[rev-vdW-DF2] reaction H₂* + F* → HF* + H* on Rh(111) (remark: this method missed its lab check): activation barrier from reactants adsorbed at infinite separation = 0.19 eV
[optB88-vdW//rev-vdW-DF2] Mo(CH₂CHCHCH₂)₂ + O → Mo(CH₂CHCHCH₂)(CH₂CHCCH₂) + OH reaction with all species adsorbed on Mo(110) (remark: the same calculation in rev-vdW-DF2 missed its lab check; the barrier may be far too high, as the path may not begin at the reactant's lowest pose): activation barrier from reactants adsorbed at infinite separation = 1.69 eV
[rev-vdW-DF2] reaction Ru(dmbd)(CO)3* + O* → Ru(CH3C(CH)C(CH2)CH3)(CO)3* + OH* on Ru(10-15), dmbd: 2,3-dimethylbutadiene (remark: this method missed its lab check; only an estimate, as no saddle converged): activation barrier from reactants adsorbed at infinite separation = 1.53 eV